DFT results

Calculations on B substituting for Si (site 4 of 5) in 15R-SiC (space group R3m) (1 in 20) with GGA-PBE yield a lattice parameter along the a axis of 3.075 Å, a cell length c of 37.79 Å, an average nearest-neighbor distance at the 4-coordinate dopant site of 1.767 Å and a relative change in mean atomic volume of -1.622 %.
With PBE+D3(BJ), we obtain for a 2D slab of monoclinic TaHfSe$_{4}$ (space group No. 10) (1L nanosheet) a cleavage energy of 0.5 J m⁻².
With GGA-PBE, we obtain for a neutral Si vacancy (next to 3 Co, 1 Ni and 6 Si) in TiCoNiSi6 (space group P3m1) (36-atom cell, from the pure elements) an energy of formation of 1.9 eV.
With GGA-PBEsol, we obtain for the (110) surface of HfTaNbC3 (space group I4mm) (9.0 Å film) a surface formation energy of 1.7 J m⁻².
With rev-vdW-DF2, we obtain for a neutral Al vacancy in HAlO2 (space group Cmc21) (32-atom cell, from the pure elements) an energy of formation of 12.7 eV.
Calculations on monoclinic ordered Ga$_{0.75}$Al$_{0.25}$N (space group No. 6) with HSE06@PBE yield a theoretical bandgap energy of 3.5 eV. When Ga0.75Al0.25N (alloy, amorphous) is measured, the optical gap is 4.1 eV (film, from transmission cutoff near 300 nm, UV-visible transmission).
With LDA, we obtain for ZrSnS4 (space group P2/m) (remark: doubtful: it includes the strain energy of another functional's geometry) a heat of formation of -1.0 eV atom⁻¹.
With optB88-vdW, we obtain for a P atom occupying a Se lattice site in hexagonal tantalum diselenide (TaSe$_{2}$) (space group No. 194) (1/16 substitution) (remark: doubtful: it includes the strain energy of another functional's geometry) a substitution energy E$_{sub}$ of 1.3 eV.
With LAK, we obtain for a neutral Se-site vacancy (site 2 of 2) in orthorhombic HgCd$_{4}$Se$_{2}$Te$_{3}$ (space group No. 44) (30-atom supercell, elemental reference states) (remark: doubtful: it includes the strain energy of another functional's geometry) an energy of formation of 2.6 eV.
Calculations on a neutral Pd-site vacancy in cubic Pd$_{3}$NaO$_{4}$ (space group No. 223) (32-atom supercell, elemental reference states) with PET-MAD-S 1.6 (machine-learned potential) yield an energy of formation of 3.3 eV.
Calculations on corundum-type gallium oxide (10$\bar{1}$1) (slab thickness = 6.2 Å) with GGA-PBEsol yield an electron affinity of 5.1 eV. As measured, Ga2O3 (β) has an electron affinity of 4 eV (bulk).
With LDA, we obtain for a Bi atom occupying a Sn lattice site (next to 2 C and 2 Ge) in triclinic SnSi$_{2}$CGe$_{2}$ (space group No. 1) (1/6 substitution) (remark: doubtful: it includes the strain energy of another functional's geometry) a substitution energy E$_{sub}$ of 0.2 eV.
Calculations on tetragonal AlPd$_{5}$I$_{2}$ (space group No. 139) with r²SCAN yield a density of states within about 0.2 eV of the Fermi energy of 0.373 states/eV per atom.
Calculations on a sheet of beta-GaS (space group P63/mmc) (3 layers) with PBE+D3(BJ) yield a cleavage energy of 0.3 J m⁻².
Calculations on trigonal AlGa$_{2}$P$_{3}$ (11$\bar{2}$0) (space group No. 156) (slab thickness = 5.7 Å) with HSE06@PBE yield an IP of 6.0 eV.
With r²SCAN, we obtain for hexagonal niobium carbide (NbC) (space group No. 194) a heat of formation of -0.6 eV atom⁻¹. In experiments on NbC (fcc, Fm-3m), the formation enthalpy is -139.8 kJ/mol, or -0.7245 eV/atom (298 K).